BaCu6Ge2S8 (Pbcm), V on Cu's site, site 8e at 0.05 0.0 0.63, in the growth that favours it most
functional: r2SCAN with HSE06 band edges
remark: further charges may be stable
formation energy in the +2 charge state with the Fermi level at the valence band maximum: 0.72 eV
formation energy in the +1 charge state with the Fermi level at the valence band maximum: 1.22 eV
formation energy in the 0 charge state with the Fermi level at the valence band maximum: 2.95 eV
formation energy in the -1 charge state with the Fermi level at the valence band maximum: 4.62 eV
formation energy in the -2 charge state with the Fermi level at the valence band maximum: 6.68 eV
formation energy in the -3 charge state with the Fermi level at the valence band maximum: 8.77 eV

Al6Ge5 (R-3c), Si substitutional on Ge (Si_{Ge}), 18e site at (0.35, 0, 0.25), most favorable growth conditions for the defect
functional: r2SCAN with HSE06 band edges
formation energy in the 0 charge state with the Fermi level at the valence band maximum: 0.22 eV

corundum (Al2O3), Hf-N pair (Hf_{Al}–N_{O})
functional: HSE06
remark: Hf_Al–N_O(+4) may not be converged
metastable (+3/+4) charge transition level above the VBM: 0.48 eV
metastable (+3/+4) charge transition level below the CBM: 7.63 eV

Ti3Sn7O20 (Cmmm), (100) surface, ending in 5 O over Ti3Sn7O10, from the bulk band edges
functional: HSE06
ionization potential: 8.85 eV

(103) LaMgPtGe2 surface (I-4m2), outermost layer Pt, subsurface Ge
functional: r2SCAN
vacuum work function: 3.99 eV

Ba3Al2F12 (Pnnm), F interstitial (F_{i})
functional: r2SCAN with HSE06 band edges
ZPL of the conduction-band-to-defect transition (initial charge state 0): 6.71 eV
relaxation energy E_rel (electron capture, initial charge 0): 2.94 eV
luminescence band maximum for radiative capture of an electron by the defect with charge 0: 3.76 eV
emission FWHM at 300 K for electron capture in charge state 0: 0.98 eV

(121) ordered InTe0.75Se0.25 surface (P2/c), outermost layer In4Te3Se, subsurface In4Te3Se
functional: r2SCAN+rVV10
displacement of surface selenium atoms away from the middle of the slab: -0.04 Å

ilmenite-type CaSnO3, Ca on the Sn site (Ca_{Sn})
functional: r2SCAN with HSE06 band edges
remark: further charges may be stable
(−2/−1) charge transition level above the VBM: 2.12 eV
(−2/−1) charge transition level below the CBM: 2.68 eV

4H-SiC, O-O pair (O_{C}–O_{C})
functional: r2SCAN
metastable (+2/+3) charge transition level above the VBM: -0.17 eV
metastable (+1/+2) charge transition level above the VBM: 2.07 eV
metastable (0/+1) charge transition level above the VBM: 1.82 eV

CaAl2SiO6 (Cc), Al on the Ca site (Al_{Ca})
functional: r2SCAN with HSE06 band edges
unpaired-electron count n_unp at a net charge of +1: 0.00
unpaired-electron count n_unp at a net charge of 0: 1
unpaired-electron count n_unp at a net charge of -1: 0.00

(101) HgBeS2 surface (I-42d), outermost layer half a plane of S, subsurface Hg, from the bulk band edges
functional: r2SCAN
ionization potential: 6.55 eV

arsenopyrite-type FeSbS, vacant S site (Va_{S})
functional: r2SCAN with HSE06 band edges
(0/+1) charge transition level above the VBM: 0.63 eV
(0/+1) charge transition level below the CBM: 0.68 eV
(−1/0) charge transition level above the VBM: 0.75 eV
(−1/0) charge transition level below the CBM: 0.56 eV
(−2/−1) charge transition level above the VBM: 1.14 eV
(−2/−1) charge transition level below the CBM: 0.17 eV